{"compound": "TiSnSe4", "space_group": "P-1", "system": "In substituting for Sn, 1 in 4", "method": "TM", "remark": "doubtful: it includes the strain energy of another functional's geometry", "substitutional energy [eV]": 0.38}